Calculated properties

DFT (PBEsol) run on Ta4N5 in I4/m, -3% uniaxial strain along [100] finished: mean atomic volume = 10.8 Å^3/atom
MACE-MPA-0 (machine-learned potential) run on CdRuNi2C in P4/mmm, +1.5% uniaxial strain along [100] finished: mean atomic volume = 12.3 Å^3/atom